First-principles data

In3AlAs4 in P-43m, Ca on Al's site, an ordered alloy | r2SCAN+rVV10 | no. of unpaired electrons for defect charge 0 1 | no. of unpaired electrons for defect charge -1 0.0
Al4Sb3As in P-43m, Ta on Al's site, an ordered alloy | r2SCAN+rVV10 (remark: the spin is unsure) | no. of unpaired electrons for defect charge +2 0.0 | no. of unpaired electrons for defect charge +1 1 | no. of unpaired electrons for defect charge 0 2 | μ_Ta in the PAW sphere at defect charge state q = +1 0.70 μB | μ_Ta in the PAW sphere at defect charge state q = 0 1.25 μB
1T-HfS2 in P-3m1, B on S's site | r2SCAN+rVV10 | no. of unpaired electrons for defect charge +5 0.0 | no. of unpaired electrons for defect charge +3 0.0 | no. of unpaired electrons for defect charge +1 0.0 | no. of unpaired electrons for defect charge -2 1 | no. of unpaired electrons for defect charge -3 0.0 | μ_B in the PAW sphere at defect charge state q = -2 0.27 μB
ZrSiO4 in I41/amd, N on O's site | r²SCAN | no. of unpaired electrons for defect charge +5 0.0 | no. of unpaired electrons for defect charge +4 1 | no. of unpaired electrons for defect charge 0 1 | no. of unpaired electrons for defect charge -1 0.0 | μ_N in the PAW sphere at defect charge state q = +4 0.51 μB | μ_N in the PAW sphere at defect charge state q = 0 0.55 μB
alpha-quartz GeO2 in #152, palladium interstitial defect | r²SCAN (remark: the spin is unsure; a lower state may be missing) | no. of unpaired electrons for defect charge +3 1 | no. of unpaired electrons for defect charge +1 1 | no. of unpaired electrons for defect charge 0 0.0 | no. of unpaired electrons for defect charge -1 1 | no. of unpaired electrons for defect charge -2 0.0 | μ_Pd in the PAW sphere at defect charge state q = +3 0.69 μB